Calculated properties

HCOOH adsorbate on a bare germanium (100) substrate, p(2×2) buckled-dimer surface, associative (non-dissociative) adsorption at 0.78 nm⁻²
functional: r²SCAN+rVV10
shortest bond from adsorbate O to surface Ge: 2.09 Å
largest change in C-O bond length on adsorption: -0.052 Å
largest change in O-H bond length on adsorption: 0.040 Å
largest change in C-H bond length on adsorption: 0.002 Å